Simulation summary

We ran r2SCAN on ZnIrFe [Imm2, No. 44] and found that its formation energy is -0.14 eV per atom.

When Y5Rh4Sn [P4/mmm] is calculated with r2SCAN, the formation energy is -0.84 eV per atom.

When CePa2O7 [R-3m] is calculated with r2SCAN, the formation energy is -3.81 eV per atom.

We ran r2SCAN on UCo2Zn20 [Fd-3m] and found that its formation energy is -0.10 eV per atom.

When BaFe2Nb2(PO4)6 [P21/c] is calculated with r2SCAN+U, the formation energy is -2.62 eV per atom.

We ran r2SCAN+U on Fe4OF6 [P-1] and found that its formation energy is -2.30 eV per atom.

We ran r2SCAN on Mg$_2$Ba$_3$ [P4/mmm, No. 123] and found that its formation energy is -0.04 eV per atom.

When In3ZrS6 [P21/m] is calculated with r2SCAN, the formation energy is -0.96 eV per atom.